Simulation summary

[PBEsol] NaAgClBr (R3m): E_form = -1.07 eV per atom
[GW (G0W0 from PBE)] alpha-Li3Sb: calculated band gap = 1.11 eV; vs expt.: band gap = 1.0 eV (hexagonal, n-type)
[GFN1-xTB (tight binding)] rhombohedral ordered Sn0.125Ge0.875 (R3m, rhombohedral), (0001)-plane biaxial strain: -1.5%: average DOS within approximately ±0.2 eV of the Fermi level = 0.070 states/eV per atom, E_strained − E_unstrained = 4.406 meV atom⁻¹, average of the two in-plane principal stresses (tension taken as positive) = -1.785 GPa
[r2SCAN] Sn3SiC2 (P3m1), at 8 GPa: average DOS within approximately ±0.2 eV of the Fermi level = 0.276 states/eV per atom
[MACE-MPA-0 (machine-learned potential)] trigonal Ga2 N1 P1 (P3m1, trigonal), (0001)-plane biaxial strain: -1.5%: E_strained − E_unstrained = 2.967 meV atom⁻¹, average of the two in-plane principal stresses (tension taken as positive) = -1.979 GPa
[B3LYP] GeTiO4 (Cmmm), on the lattice of GeSiO4: calculated band gap = 3.51 eV
[HSE06@PBE] orthorhombic ordered W0.25Mo0.75Se2 (Pmm2, orthorhombic), (010)-plane biaxial strain: -1.5%: calculated minimum direct band gap = 1.494 eV
[PBEsol] B2 RuSi: cell volume per atom = 12.3 Å^3/atom
[PBE] K2TaNbO6 (R3m), at 6 GPa: calculated band gap = 2.01 eV; vs expt.: KTa0.5Nb0.5O3 (alloy) at ambient pressure: band gap = 3.6 eV
[PBE] tetragonal ordered Hf0.5Zr0.5O2 (P-4m2, tetragonal), +1.6% strain along [110], no Poisson relaxation (remark: without LO-TO splitting): maximum zone-center phonon frequency (no LO-TO splitting) = 623 1/cm
[GFN1-xTB (tight binding)] zinc-blende GaN (F-43m), at 10 GPa: bulk modulus = 142 GPa; vs expt.: GaN (hexagonal, P63mc) at ambient pressure: bulk modulus = 188 GPa
[PBEsol] trigonal Be2 S3 Se1 Zn2 (P3m1, trigonal): static relative permittivity = 8.3
[PBEsol] monoclinic Ge1 N8 Si3 Sn2 (Pm, monoclinic), (001)-plane biaxial strain: +1.5%: longest Ge–X distance (X = first-shell neighbor) = 1.831 Å
[PBE] TaMo2Cu2Al6 (Cm), +1.6% biaxial strain in the (001) plane: a-axis lattice constant = 9.561 Å, unit cell dimension b = 3.765 Å, lattice constant c = 9.570 Å, ρ_calc = 6.542 g/cc, average nearest-neighbor distance = 2.616 Å, shortest Mo–X distance (X in the first shell) = 2.621 Å
[PBEsol] hexagonal In1 Li2 Si1 (P6_3/mmc, hexagonal), pressure: 2 GPa: cell volume per atom = 18.6 Å^3/atom
[r2SCAN] gamma-CuTi-type TiAg: a-axis lattice constant = 2.901 Å, lattice constant c = 8.161 Å, ρ_calc = 7.533 g/cc, average nearest-neighbor distance = 2.847 Å; vs expt.: a = 4.11 Å (tP4)
[PBEsol] monoclinic Al1 Ga6 In1 N8 (Pm, monoclinic), (010)-plane biaxial strain: +0.5%: cell volume per atom = 11.8 Å^3/atom
[r2SCAN] Re2MoO9 (P4/mmm), +2.4% biaxial strain in the (001) plane: average DOS within approximately ±0.4 eV of the Fermi level = 0.180 states/eV per atom
[rev-vdW-DF2] hexagonal Fe1 Nb1 Se4 (P-6m2, hexagonal), (0001)-plane biaxial strain: +2.4%: calculated band gap = 0.00 eV
[PBE] S1 Se1 Zr1, nanosheet: ionisation energy = 5.75 eV
[LDA] SiGe (P-6m2), -1% biaxial strain in the (10-10) plane: lowest zone-centre optic mode frequency (negative when imaginary) = 67.72 1/cm
[PBEsol] Sn5SSe2Te2 (Imm2), +3% biaxial strain in the (100) plane: a-axis lattice constant = 4.189 Å, unit cell dimension b = 6.257 Å, lattice constant c = 22.01 Å, ρ_calc = 5.981 g/cc, average nearest-neighbor distance = 2.915 Å, shortest S–X distance (X in the first shell) = 2.791 Å
[PBE] tetragonal Al5 Cu2 Ni3 (P4/mmm, tetragonal), uniaxial [110] strain of +1.5%: uniaxial normal stress (compression negative) = 2.426 GPa
[PBEsol] tetragonal Mo1 Ni1 (P4/mmm, tetragonal): E_form = 0.00 eV per atom